Computed values

## gaseous Ca(allyl)2, name: bis(allyl)calcium
binary-encounter-Bethe (BEB) theory on G0W0 levels//ωB97X-D3(BJ) results
remark: not checked against measurements
electron ionization (EI) cross-section peak energy: 65 eV

## gaseous SnH2Ph, name: dihydrido(phenyl)tin
binary-encounter-Bethe (BEB) theory on G0W0 levels//ωB97X-D3(BJ) results
remark: not checked against measurements
electron ionization (EI) cross-section peak energy: 65 eV

## gaseous SiO(OH), name: hydroxooxosilicon
binary-encounter-Bethe (BEB) theory on G0W0 levels//ωB97X-D3(BJ) results
remark: not checked against measurements
electron ionization (EI) cross-section peak energy: 83 eV

## gaseous NMe2Pr, name: N,N-dimethylpropylamine
binary-encounter-Bethe (BEB) theory on G0W0 levels//ωB97X-D3(BJ) results
remark: not checked against measurements
electron ionization (EI) cross-section peak energy: 74 eV

## gaseous BF3(thf), name: trifluoro(tetrahydrofuran)boron
binary-encounter-Bethe (BEB) theory on G0W0 levels//ωB97X-D3(BJ) results
remark: not checked against measurements
electron ionization (EI) cross-section peak energy: 94 eV

## gaseous ZnHCl, name: chlorohydridozinc
binary-encounter-Bethe (BEB) theory on G0W0 levels//ωB97X-D3(BJ) results
remark: not checked against measurements
electron ionization (EI) cross-section peak energy: 76 eV

## gaseous GaMeEt, name: ethyl(methyl)gallium
binary-encounter-Bethe (BEB) theory on G0W0 levels//ωB97X-D3(BJ) results
remark: not checked against measurements
electron ionization (EI) cross-section peak energy: 70 eV

## gaseous SiMe3(OCH2CF3), name: trimethyl(2,2,2-trifluoroethoxy)silane
binary-encounter-Bethe (BEB) theory on G0W0 levels//ωB97X-D3(BJ) results
remark: not checked against measurements
electron ionization (EI) cross-section peak energy: 86 eV

## gaseous Se(OH)(OtBu), name: (tert-butoxo)(hydroxo)selenium
binary-encounter-Bethe (BEB) theory on G0W0 levels//ωB97X-D3(BJ) results
remark: not checked against measurements
electron ionization (EI) cross-section peak energy: 76 eV

## gaseous Sn(dmamp), name: (1-dimethylamino-2-methyl-2-propoxo)tin
binary-encounter-Bethe (BEB) theory on G0W0 levels//ωB97X-D3(BJ) results
remark: not checked against measurements
electron ionization (EI) cross-section peak energy: 70 eV

## gaseous SeMe(OtBu), name: (tert-butoxo)(methyl)selenium
binary-encounter-Bethe (BEB) theory on G0W0 levels//ωB97X-D3(BJ) results
remark: not checked against measurements
electron ionization (EI) cross-section peak energy: 72 eV

## gaseous AsO2(OH), name: hydroxodioxoarsenic
binary-encounter-Bethe (BEB) theory on G0W0 levels//ωB97X-D3(BJ) results
remark: not checked against measurements
electron ionization (EI) cross-section peak energy: 91 eV